grain-boundary Pb in bcc Mo, S3 (112)[1-10] symmetric tilt boundary, one solute atom per 0.73 nm² / RPBE (remark: the same calculation in r2SCAN missed its lab check) / min E_seg vs. substitutional solute in bulk Mo (E_seg < 0: segregation favored) -0.38 eV
Zr atom at the Mo/Ta coincidence interface with Mo(110) ∥ bcc Ta(110), one solute atom per 0.63 nm², matched at 9:8 surface cells, rotated by 19.5°, Ta strained by 1.1% and 1.1% / r2SCAN (remark: not checked against measurements; an idealized interface, with no sites tried inside the Ta; an atom of the conductor has entered the other material) / min E_seg vs. substitutional solute in bulk Mo (E_seg < 0: segregation favored) 0.13 eV
vanadium at the coincidence-lattice interface of molybdenum (110) with the oxygen-terminated (0001) face of α-quartz SiO2, one solute atom per 1.19 nm², matched at 17:6 surface cells, rotated by 4.7°, SiO2 strained by -0.9% and -4.3% / RPBE (remark: not checked against measurements; an idealized interface, with no sites tried inside the SiO2; the partner has distorted) / min E_seg vs. substitutional solute in bulk Mo (E_seg < 0: segregation favored) -0.51 eV
Re at the coincidence-site interface formed by Mo(110) and wurtzite-type AlN(000-1) with N termination, one solute atom per 0.84 nm², matched at 6:5 surface cells, rotated by 19.5°, AlN strained by 1.4% and -0.6% / r2SCAN (remark: not checked against measurements; an idealized interface, with no sites tried inside the AlN) / min E_seg vs. substitutional solute in bulk Mo (E_seg < 0: segregation favored) -0.07 eV
manganese segregated at the Mo(110)∥Ti(0001) coincidence interface, substituting on the most open Mo site, one solute atom per 1.05 nm², matched at 15:14 surface cells, rotated by 0.4°, Ti strained by 1.4% and -0.6% / r2SCAN (remark: not checked against measurements; an idealized interface, with no sites tried inside the Ti; the partner has distorted) / dopant or impurity segregation energy, bulk Mo substitutional site as zero (negative if trapped) -0.08 eV
Ag at the Mo(110)/TaN(0001) coincidence interface with N-terminated WC-type TaN, substituting on the most compressed Mo site, one solute atom per 1.05 nm², matched at 15:14 surface cells, rotated by 0.4°, TaN strained by 1.4% and -0.7% / r2SCAN (remark: not checked against measurements; an idealized interface, with no sites tried inside the TaN) / dopant or impurity segregation energy, bulk Mo substitutional site as zero (negative if trapped) 0.32 eV
gold at the coincidence-lattice interface between the (001) faces of Mo and TiN, one solute atom per 0.79 nm², matched at 8:9 surface cells, rotated by 45°, TiN strained by -0.7% and -0.7% / r2SCAN (remark: not checked against measurements; an idealized interface, with no sites tried inside the TiN) / min E_seg vs. substitutional solute in bulk Mo (E_seg < 0: segregation favored) -2.73 eV
Nb at the coincidence interface of Mo(110) with two sheets of graphene, substituting for Mo 1.1 Å from the interface plane, one solute atom per 1.12 nm², matched at 16:22 surface cells, rotated by 6.2°, graphene strained by -0.1% and -2.6% / r2SCAN+rVV10 (remark: not checked against measurements; an idealized interface, with no sites tried inside the graphene) / dopant or impurity segregation energy, bulk Mo substitutional site as zero (negative if trapped) -0.37 eV